Within r²SCAN+D3(BJ)-ATM, CaTa2O6 (010) (#12) (film thickness 5.7 Å) is found to have an ionization potential of 6.63 eV.

MnFe (10-10) (#164) (film thickness 4.2 Å) was studied in PBEsol+SOC (remark: doubtful), where its electron work function equals 4.77 eV.

Within MS-PBEl, FeCoB (#46) (remark: doubtful: it includes the strain energy of another functional's geometry) is found to have an E_form of -0.27 eV per atom.

Within rVV10, a 2D sheet of Tl2ReBr6 (#12) (thickness of 2 layers) (remark: not the ground state) is found to have a net magnetic moment μ of 0.33 μB/atom.

Within HSE06 hybrid DFT, a neutral F vacancy (site 1 of 6) in CsSnGaF6 (#1) (27-atom supercell, elemental reference states) (remark: doubtful: it includes the strain energy of another functional's geometry) is found to have a formation enthalpy of 5.35 eV.

Within r²SCAN+rVV10, RbNbCl6 (11-20) (#166) (film thickness 19.2 Å) is found to have an ionization potential of 7.54 eV.

Within SCAN+rVV10, substitutional Fe on the Cu site in SrCu4Sn (#216) (substituted fraction x = 1/16) is found to have a total spin moment per cell of 3 μB and a max. atomic spin moment m_s of 2.875 μB.

Ba2ZnIn3Ga4 (#115) was studied in r²SCAN+SOC, where its average DOS within approximately ±0.4 eV of the Fermi level equals 0.308 states/eV per atom.

MnGa3 (100) (#136) (film thickness 6.2 Å) was studied in r2SCAN meta-GGA (remark: doubtful), where its electron work function equals 4.00 eV.

A neutral Zn vacancy in K2ZnPo2 (Ibam) (30-atom cell) was studied in HSE06 hybrid DFT, where its calculated electronic gap between occupied and empty levels equals 1.035 eV.

A neutral Sc-on-Bi antisite defect in Sc2Ti2BiSb (#107) (supercell of 30 atoms) was studied in r²SCAN+rVV10, where its average DOS within approximately ±0.4 eV of the Fermi level equals 1.076 states/eV per atom.

Substitutional Cl on the Se site (site 3 of 8) in HgZn7Se8 (#6) (substituted fraction x = 1/16) was studied in DFT (PBEsol), where its calculated largest gap near E_F equals 0.612 eV and its calculated electronic gap between occupied and empty levels equals 0.000 eV.

Within PET-MAD-S 1.6 (machine-learned potential), substitutional In on the Sn site (site 3 of 3) in AuCu7Sn8 (#10) (substituted fraction x = 1/16) is found to have a substitution energy of -0.10 eV.

Ta2RuN3 (10-10) (#189) (film thickness 17.7 Å) was studied in WC, where its electron work function equals 4.55 eV.

Within BEEF-vdW, substitutional Y on the Sr site in SrLa2Ag (#99) (substituted fraction x = 1/8) is found to have an average DOS within approximately ±0.4 eV of the Fermi level of 1.309 states/eV per atom.

Within DFT (PBEsol), Hg2PoTe (#123) is found to have a mean atomic volume of 28.1 Å3/atom.

Within vdW-DF3-opt1, NiCu3Ru5 (Imm2) (remark: doubtful: it includes the strain energy of another functional's geometry) is found to have an E_mix (ref. NiCu8 and NiRu8, both I4/mmm) of 114.9 meV per atom.

Within r2SCAN meta-GGA, ScNi2Zn (#123) is found to have an a-axis lattice constant of 3.126 Å, a unit cell dimension c of 5.549 Å, a density of 6.973 g/cm3, a mean nearest-neighbor separation of 2.555 Å and a closest atom–atom distance of 2.499 Å.

Cs2K2Mg4Sb3As (#107) was studied in r2SCAN meta-GGA, where its polycrystalline shear wave velocity equals 1.816 km s⁻¹ and its Debye temperature (elastic) equals 185.8 K.

A neutral In vacancy in Mg4Ag3In (#123) (supercell of 64 atoms) was studied in r2SCAN meta-GGA, where its average outward displacement of the defect's nearest neighbors equals -0.081 Å and its largest displacement of a host atom equals 0.198 Å.

Within r²SCAN+D3(BJ)-ATM, Sc2InAlN4 (110) (#123) (film thickness 6.7 Å) is found to have an EA of 3.26 eV.

MgSc2Co (110) (#123) (film thickness 4.4 Å) was studied in WC (remark: doubtful: it includes the strain energy of another functional's geometry), where its E_surf equals 1.31 J/m2.

Substitutional Cd on the In site (next to 4 In and 2 Se) in In2Se (#12) (substituted fraction x = 1/16) was studied in DFT (PBEsol), where its substitution energy equals 0.05 eV.

Within HISS, a sheet of ZnMoF6 (remark: doubtful) is found to have a calculated largest gap near E_F of 3.503 eV.

Within HSE06 hybrid DFT, Pt2Sn3 (P63/mmc) is found to have an average DOS within approximately ±0.4 eV of the Fermi level of 0.261 states/eV per atom.

A neutral Si vacancy (site 2 of 2) in Ti10Ge3Si3 (#38) (supercell of 32 atoms) was studied in HSE06 hybrid DFT, where its average DOS within approximately ±0.4 eV of the Fermi level equals 0.532 states/eV per atom.

Within r²SCAN+SOC, substitutional Na on the Zr site in Zr6PtPd (#200) (substituted fraction x = 1/24) (remark: doubtful: it includes the strain energy of another functional's geometry) is found to have a substitution energy of 2.28 eV.

The (100) surface of La3Fe2B2N3 (I4/mmm) (5.5 Å film) was studied in DFT (PBEsol), where its electron work function equals 2.81 eV.

Within DFT (PBEsol), a neutral Mg vacancy in MgZn3O4 (#139) (supercell of 40 atoms) (remark: doubtful) is found to have a total spin moment per cell of 0.118 μB and a max. atomic spin moment m_s of 0.013 μB.

Within DFT-LDA, substitutional Cu on the Ir site in Sc4IrBi2 (#15) (substituted fraction x = 1/4) (remark: doubtful: it includes the strain energy of another functional's geometry) is found to have a substitution energy of 1.74 eV.

Mg2HgZnSe4 (I-42m) was studied in GW (G₀W₀@r²SCAN), where its calculated largest gap near E_F equals 2.157 eV and its calculated electronic gap between occupied and empty levels equals 2.157 eV.

BaAuGa2 (001) (#63) (film thickness 10.8 Å) was studied in DFT (PBEsol), where its electron work function equals 3.50 eV.